{"compound": "BiSiTe3", "space_group": "P-31m", "method": "HSE06+D3", "average volume per atom [Å³/atom]": 31.0}
{"compound": "sodium antimonite", "space_group": "Pbca", "method": "r2SCAN", "mass density [g/cm3]": 4.00, "E_hull (compound itself excluded from the hull) [meV per atom]": 5, "cohesive energy E_c [eV/atom]": 3.95}
{"compound": "GaGeSe3", "space_group": "P-31m", "method": "r2SCAN+rVV10", "bulk modulus K [GPa]": 35}
{"compound": "Co6FeMn5", "space_group": "Cmmm", "system": "(132) surface plane", "method": "r2SCAN", "electron work function [eV]": 4.50}
{"compound": "Ga2Sr3N4", "space_group": "Pnna", "method": "r2SCAN+rVV10", "average volume per atom [Å³/atom]": 15.9}
{"compound": "Cu2Pd5La4", "space_group": "P2/m", "method": "r2SCAN", "mass density [g/cm3]": 8.27, "E_hull (compound itself excluded from the hull) [meV per atom]": 20, "cohesive energy E_c [eV/atom]": 4.70, "density of states at the Fermi level [per eV per atom]": 0.50}
{"compound": "Cd2PdY", "space_group": "Cmcm", "system": "(113) surface plane", "method": "r2SCAN", "surface energy σ [J m-2]": 1.15}
{"compound": "NbKN2", "space_group": "Pbca", "system": "(102) surface plane", "method": "r2SCAN", "surface energy σ [J m-2]": 1.37}
{"compound": "Sb2O6S", "space_group": "C2/c", "method": "HSE06", "calculated E_g [eV]": 4.41}
{"compound": "Cd7Be8MgGe16P32", "space_group": "I-4", "method": "r2SCANh", "E_form [eV/atom]": -0.24}
{"compound": "Sr3Si2As4", "space_group": "C2/c", "method": "HSE06", "calculated E_g [eV]": 1.49}
{"compound": "ScMg3", "space_group": "Pm-3m", "system": "(100) surface", "method": "r2SCAN", "surface energy σ [J m-2]": 0.97}
{"compound": "Mo2Zr2C3", "space_group": "C2/m", "method": "r2SCAN", "crystal elongation from the Wulff construction": 1.12, "equilibrium morphology flatness": 1.02, "largest {hkl} Wulff area fraction [%]": 61.4, "weighted surface energy of the Wulff shape [J m-2]": 2.04, "formation energy of a 5-nanometer particle [eV/atom]": -0.386, "sphericity (Wulff construction)": 0.85}
{"compound": "InGeSe", "space_group": "R-3m", "method": "HSE06", "calculated min. direct gap [eV]": 0.97, "bandgap calculated with spin–orbit coupling (SOC) [eV]": 0.94, "mass density [g/cm3]": 5.06, "E_hull (compound itself excluded from the hull) [meV per atom]": 6}
{"compound": "Ga7Cd16BiAg8S32", "space_group": "Cm", "method": "r2SCANh", "average volume per atom [Å³/atom]": 23.8}
{"compound": "lithium vanadyl arsenate", "space_group": "P21/m", "method": "r2SCAN+U", "bulk modulus K [GPa]": 67}
{"compound": "GaFeNiO4", "space_group": "Imma", "system": "transition: Curie", "method": "r2SCAN disordered spins", "Curie temperature T_C in the mean-field approximation from the spin-disordered state [K]": 530}
{"compound": "Pb2TlSe3", "space_group": "Immm", "system": "(103) surface plane", "method": "r2SCAN+rVV10", "electron work function [eV]": 4.40}
{"compound": "FeZnLuO4", "space_group": "P21/m", "method": "HSE06", "calculated min. direct gap [eV]": 3.90, "mass density [g/cm3]": 7.00, "E_hull (compound itself excluded from the hull) [meV per atom]": 21}
{"compound": "perovskite sodium zinc fluoride", "method": "r2SCAN+rVV10", "CB to CB+1 separation ΔE at the CBM k-point [eV]": 2.86, "smallest separation ΔE_min to the next band for near-edge hole states [eV]": 0.00, "effective hole mass m_h* along the direction of smallest mass [m_0]": 1.61, "largest principal effective mass of holes [m_0]": 2.38, "abs(E_v↑ − E_v↓) [eV]": 0.00, "vertical energy spacing from the valence band edge to the next band below [eV]": 0.04}
{"compound": "Nb2Ta2C3", "space_group": "R-3m", "system": "(10-17) surface plane", "method": "r2SCAN", "electron work function [eV]": 3.90}
{"compound": "zircon-type scandium vanadate", "space_group": "I41/amd", "method": "G0W0@r2SCAN", "calculated minimum direct band gap (G0W0+SOC) [eV]": 4.68, "calculated direct QP gap minus fundamental QP gap (G_0W_0, SOC included) [eV]": 0.00}
{"compound": "ZnSr2AsP", "space_group": "Cmc21", "method": "r2SCAN+rVV10", "mass density [g/cm3]": 4.44, "E_hull (compound itself excluded from the hull) [meV per atom]": 0, "cohesive energy E_c [eV/atom]": 3.57}
{"compound": "GaNa3S3", "space_group": "P21/c", "method": "r2SCAN", "E_form [eV/atom]": -1.23}